First-principles data

Q: What does WC give for Sn$_{2}$SiGe$_{3}$ (11$\bar{2}$0) in No. 156 (6.4 Å film, hydrogen-capped)?
A: The electron affinity is 3.51 eV.